DFT results

1. Ba2SiGeN4 (I-4): r2SCAN50 (remark: doubtful: it includes the strain energy of another functional's geometry) energy of mixing from BaSiN2 and BaGeN2 in the I-42d structure 9.899 meV/atom
2. Ba4Si3GeN8 (P-4): r2SCAN (remark: doubtful: the cell and its end members may not have kept one structure) energy of mixing from BaSiN2 and BaGeN2 in the I-42d structure 12.18 meV/atom